We ran vdW-DF-C09 on IrAsO$_4$ in I4$_1$md, #109 and found that its net moment is 0.03 μB/atom. We ran WC on BaSr2FeO5 in Immm (remark: doubtful: the k-mesh, or the interpolation on it, may be too coarse) and found that its net moment is 0.31 μB/atom. When MgScIrNi in F-43m (on the lattice of MgScIrRh) is calculated with WC, the net moment is 0.00 μB/atom. We ran PBEsol+SOC on ilmenite-type MnGeO$_3$ in R-3, #148 and found that its net moment is 0.00 μB/atom. We ran GGA-PBEsol on Pd$_5$Ni in P4/mmm, #123 and found that its net moment is 0.39 μB/atom. When Ti$_2$CoGa$_3$ in P4/mmm, #123 is calculated with SOGGA, the net moment is 0.08 μB/atom. We ran WC on YGdAl$_4$ in F-43m, #216 and found that its net moment is 1.25 μB/atom. When Pd$_2$Ni in I4/mmm, #139 is calculated with BLYP, the net moment is 0.47 μB/atom.